1. Al4Cu3W [No. 65]: r²SCAN+SOC cell volume per atom 13.5 A^3/atom
2. B19 TiPt [Pmma], -2% biaxial strain in the (001) plane: HSE06 minimum optical phonon frequency ω_min at the Γ point (imaginary modes negative) 75.74 cm⁻¹
3. Al2Ga4As5Sb [No. 156]: r²SCAN unit-cell parameter a 4.054 angstrom, c 20.11 angstrom, ρ_calc 4.811 g/cc, mean NN distance 2.476 angstrom
4. Hf2ZrTiSe8 [P3m1]: r²SCAN+D3(BJ) formation enthalpy -1.48 eV per atom